Computed values

formation of the HfF3⁺/Cl⁻ ion pair in electron collisions with free HfF3Cl molecules
functional: r2SCAN-D4//ωB97X-D3(BJ)
remark: not checked against measurements
thermochemical reaction threshold ΔE(0 K): 9.79 eV

gaseous Zr(OiPr)⁺, triplet, cation of: isopropoxozirconium
functional: r2SCAN-D4//ωB97X-D3(BJ)
remark: the singlet is spin-contaminated, so the true gap is probably about twice this
Eel(S = 0) − Eel(S = 1): 0.21 eV

3C-silicon carbide in No. 216, Rh-on-C substitution, charge +1, no free-carrier scattering
functional: PBEsol (partly with r2SCAN force constants) + T-matrix and Boltzmann transport
remark: the same calculation in r2SCAN missed its lab check on dopants that give free carriers; the defect's scattering is probably a little low; may not be converged in the phonon mesh; from a small supercell, whose images affect the defect strongly
κL at room temperature with 1 × 10¹⁷ defects/cm³: 481 W/m-K
κ_lat(300 K) at a defect concentration of 1×10¹⁸ cm⁻³: 468 W/m-K
lattice heat conductivity for 1 × 10¹⁹ defects per cubic centimeter at room temperature: 393 W/m-K
κph (T = 300 K, N_def = 1 × 10²⁰ cm⁻³): 191 W/m-K

pair of neutral F and Mg atoms in vacuum, lowest electronic state found, classical scattering by the repulsive part of the potential, by centre-of-mass energy
functional: scalar-relativistic LDA
remark: not checked against measurements
MTCS at 100 eV: 2.06 Å²
MTCS at 300 eV: 1.01 Å²
MTCS at 1000 eV: 0.428 Å²
MTCS at 3000 eV: 0.168 Å²

gas-phase dissociative electron attachment e⁻ + MoO2(OiPr) → MoO2 + OiPr⁻
functional: B2GP-PLYP-D3(BJ)//ωB97X-D3(BJ)
remark: not checked against measurements
thermochemical reaction threshold ΔE(0 K): 2.93 eV

amorphous In-Zn oxide (In:Zn = 1:1), O atom (bonded to 3 In and 1 Zn; to 4 In without the defect; 3.51 Å from the defect) at interstitial H (charge +1; as a hydroxyl; nearest metals In at 2.5 Å, In at 2.7 Å, In at 2.7 Å, Zn at 2.8 Å and Zn at 2.9 Å)
functional: DFT (r2SCAN)
remark: not checked against measurements; a learned potential made the glass; includes a lasting rearrangement of the glass; without the cell's charged background, about 0.2 eV higher per unit of positive charge; with the core hole its sign may differ
initial-state contribution to the O 1s binding energy shift from the average over O atoms in the defect-free film: -0.39 eV
initial-state oxygen 1s core-electron binding energy minus that of the same atom without the defect: 0.07 eV

diamond cubic silicon, substitutional Ag, charge -2, spin 1/2, about C1 symmetry, nucleus: Ag with 4 Si at 2.40 to 2.44 Å, part of the defect, 2.44 Å from the atom with the most spin
functional: PBEsol on HSE06 geometries
net spin within the atom's Voronoi cell: 0.140 electrons

metathesis reaction TiF4 + AlI3 → TiF3I + AlFI2 in the gas phase
functional: ωB97X-D3(BJ)
d(Ti–I) of the new bond in the first product: 2.52 Å
Mayer bond order of the new Ti-I bond in the first product: 1.19
Hirshfeld charge q(Ti) in the first product: 0.66 e
Al-F bond length in the second product (bond formed by the reaction): 1.64 Å
Mayer bond index for the Al-F bond formed in the second product: 1.14
Hirshfeld charge at the Al center of the second product: 0.50 e